Task: estimate the r2SCAN result for Sc3PtAu2In3 [P-62m].
Answer: enthalpy of formation -0.85 eV/atom

Task: estimate the r2SCAN+rVV10 result for Cs2KTl3Br6 [C2/m].
Answer: enthalpy of formation -1.46 eV/atom

Task: estimate the r2SCAN+rVV10 result for CsSmMgTe$_3$ [Cmcm].
Answer: enthalpy of formation -1.48 eV/atom

Task: estimate the r2SCAN result for Ba$_3$CaTc$_2$O$_9$ [P-3m1].
Answer: enthalpy of formation -2.59 eV/atom

Q: What does r2SCAN give for Ca$_3$B$_2$S$_6$ [C2/c]?
A: The enthalpy of formation is -1.53 eV/atom.

Q: What does r2SCAN give for Pd$_3$Pt$_4$Ag$_2$ [P3m1]?
A: The enthalpy of formation is 0.01 eV/atom.

Task: estimate the r2SCAN+rVV10 result for AgSb4 [P21/c].
Answer: enthalpy of formation 0.10 eV/atom

Task: estimate the r2SCAN+rVV10 result for La$_6$GaTe$_5$ [C2/m].
Answer: enthalpy of formation -1.68 eV/atom

Q: What does r2SCAN give for CaScAgAu [P4mm]?
A: The enthalpy of formation is -0.56 eV/atom.

Task: estimate the r2SCAN result for LaNiRhGa [R3m].
Answer: enthalpy of formation -0.66 eV/atom

Q: What does r2SCAN give for Ta$_3$NbCo$_2$ [Fmm2]?
A: The enthalpy of formation is -0.16 eV/atom.

Task: estimate the r2SCAN+rVV10 result for CsRb$_2$AsS$_4$ [I-42m].
Answer: enthalpy of formation -0.99 eV/atom

Q: What does r2SCAN+U give for BaSm$_2$CoO$_5$ [Immm]?
A: The enthalpy of formation is -3.08 eV/atom.

Task: estimate the r2SCAN+rVV10 result for Rb$_2$Tc$_3$Se$_6$ [C2/c].
Answer: enthalpy of formation -0.88 eV/atom

Q: What does r2SCAN give for CaRhAs [P-62m]?
A: The enthalpy of formation is -0.99 eV/atom.

Task: estimate the r2SCAN result for Zr$_2$TiAg [P4/mmm].
Answer: enthalpy of formation -0.05 eV/atom